Computed values

Q: What does revPBE give for Al3Hf2C4 [#194] (in the Ti2Al3C4 lattice)?
A: The density of electronic states g(E) within roughly 0.4 eV on either side of the Fermi level is 0.091 states/eV per atom.

Task: estimate the DFT-LDA result for CuCdO2 [#123].
Answer: density ρ 7.902 g/cc, average nearest-neighbour interatomic distance 2.029 Å, a 3.791 Å, c-axis lattice parameter 3.040 Å and average nearest-neighbor distance at the 8-coordinate Cd site 2.430 Å

Task: estimate the PBE+D4 result for In6GaP2As5 [R3m].
Answer: formation energy from the elements -0.19 eV per atom

Task: estimate the GGA-PBE result for V4Ho9B [#63].
Answer: mean atomic volume 23.9 Å³/atom